DFT results

Crystal, Space group, Method, Result
KLaZr2O6, Imm2, DFT-PBEsol, conduction-band effective mass 1.00 m0
Pt6AuBi, Fm-3m, DFT (LDA), calculated band-gap energy 0.00 eV